Computed values

DFT (r2SCAN) run on Rb4Ba6Ni5Ir5O30 [P-3m1, #164], (01-12) surface plane finished: specific surface energy = 0.7 J m⁻²
r²SCAN+rVV10 run on zinc tin antimonide (Zn2SnSb2) [Cmcm, #63], (110) surface plane finished: specific surface energy = 0.6 J m⁻²
DFT (r2SCAN) run on MoSi [P213], (312) surface finished: specific surface energy = 2.5 J m⁻²
DFT (r2SCAN) run on nickel boride (Ni2B) [I4/mcm, #140], (112) surface plane, ISPIN = 1 finished: specific surface energy = 2.5 J m⁻²
DFT (r2SCAN) run on niobium technetium oxide (Nb5Tc3O23) [R3, #146], (0001) surface plane finished: specific surface energy = 0.1 J m⁻²
DFT (r2SCAN) run on MgCoNi [Imma], (100) surface finished: specific surface energy = 2.0 J m⁻²
r²SCAN+rVV10 run on scandium rhodium oxide (Sc3RhO6) [R3, #146], (0001) surface plane finished: specific surface energy = 1.9 J m⁻²
DFT (r2SCAN) run on BaPd6TiSe2S6 [R-3, #148], (21-31) surface plane (remark: perhaps lowered by a distortion) finished: specific surface energy = 0.6 J m⁻²
DFT (r2SCAN) run on Y-Fe-Ni compound Y3FeNi [C2/m, #12], (001) surface plane finished: specific surface energy = 0.8 J m⁻²
DFT (r2SCAN) run on YSc3O6 [P21/m], (10-3) surface finished: specific surface energy = 1.4 J m⁻²
DFT (r2SCAN) run on hexagonal MnNiGe [P63/mmc, #194], (10-13) surface plane (remark: perhaps lowered by a distortion) finished: specific surface energy = 1.3 J m⁻²
DFT (r2SCAN) run on ScNi5 [P6/mmm], (11-21) surface finished: specific surface energy = 2.1 J m⁻²